Formula  Method  Remark  Result
rock salt-type LiF (001) covered by Al (111)  r²SCAN+rVV10  -  spacing 2.39 Å
BaBiO₃ (101̄)/InP (110) interface  r²SCAN+rVV10  -  work of separation 1.86 J/m²; shortest distance across 1.53 Å; interface dipole 0.919 eV
Y₃Si₅ contact on BeTe (110)  r²SCAN with HSE06 band edges  this method failed a lab check: a barrier's change between two contacts on one III–V crystal; this method failed a lab check: a barrier's change between two nitrides or other such compounds on Si or Ge  electron barrier 1.86 eV; hole barrier 0.549 eV
P42/mnm MgF2(110) on P-4m2 InGaSb2(100) [zincblende (110)]  r²SCAN+rVV10 with HSE06 band edges  -  valence offset (film less substrate) -6.76 eV; conduction offset (film less substrate) 2.76 eV